| Formula | Symmetry | System | Functional | Result | measured |
|---|---|---|---|---|---|
| SnSi5 | P3m1 | Al substituting for Si (site 1 of 10), 1 in 30 | DFT-r2SCAN | a-axis lattice constant 3.945 Å; c-axis length 19.90 Å; average distance from the dopant site to its 4 nearest neighbors 2.569 Å; per-atom volume change ΔV/V_0 0.290 % | - |
| Al₇Zn₂ | P-31m, trigonal | - | DFT-r2SCAN | a-axis lattice constant 4.872 Å; c-axis length 6.881 Å | - |
| MgZnGa | C2/m | - | DFT-r2SCAN | a-axis lattice constant 9.810 Å; length of lattice vector b 4.240 Å; c-axis length 6.560 Å | - |
| KH₄MnO₂Cl₃ | P-1, triclinic | F atom occupying an O lattice site (site 2 of 2), 1 of 8 replaced | DFT-PBEsol | a-axis lattice constant 6.361 Å; length of lattice vector b 6.911 Å; c-axis length 8.917 Å; average distance from the dopant site to its 2 nearest neighbors 1.320 Å; per-atom volume change ΔV/V_0 -0.588 % | - |
| HfNb3O8 | R-3m | N substituting for O (site 1 of 4), 4.17% N | DFT-PBEsol | a-axis lattice constant 3.505 Å; c-axis length 34.77 Å; average distance from the dopant site to its 4 nearest neighbors 2.110 Å; per-atom volume change ΔV/V_0 0.779 % | - |
| AgRhMg₅ | P4/mmm, tetragonal | - | DFT-r2SCAN | a-axis lattice constant 4.572 Å; c-axis length 6.577 Å | - |
| WGe₂ | Fmmm, orthorhombic | - | DFT-r2SCAN | a-axis lattice constant 4.699 Å; length of lattice vector b 4.700 Å; c-axis length 8.182 Å; mass density 12.10 g/cm3; average nearest-neighbor distance 2.670 Å; mean interatomic distance between germanium and its 10 nearest neighbouring atoms 2.723 Å | WGe2 (MoSi2 type, I4/mmm): density = 12.1 g/cm³ (X-ray density, Ge-rich limit of homogeneity range, X-ray powder diffraction) |
| Cu₅CoTi₆ | C2/m, monoclinic | - | DFT-PBEsol | a-axis lattice constant 8.553 Å; length of lattice vector b 6.121 Å; c-axis length 6.654 Å; mass density 6.690 g/cm3; average nearest-neighbor distance 2.552 Å; angle between the a and c axes of the conventional cell 108.9 degrees | - |